DFT results

Within r2SCAN ΔSCF, amorphous InGaZnO4 (defect-free, quenched sample 5) (remark: such values missed their lab check; a learned potential made the glass) is found to have a shift in mean XPS binding energy difference (O 1s − In 3d), referenced to crystalline In2O3 of 0.11 eV, a shift in the mean binding-energy separation (O 1s minus Ga 2p) with respect to crystalline β-Ga2O3 of -0.18 eV and a shift in mean XPS binding energy difference (O 1s − Zn 2p), referenced to crystalline ZnO of -0.32 eV.